Simulation summary

Sm₂MnIr₂ in C2/m, #12 | GGA-PBEsol | density: 12.25 g/cm³ | mean distance to the nearest neighbour: 2.699 Å | lattice constant a: 6.896 Å | lattice constant b: 8.780 Å | lattice constant c: 6.901 Å | β of the conventional cell: 106.3 °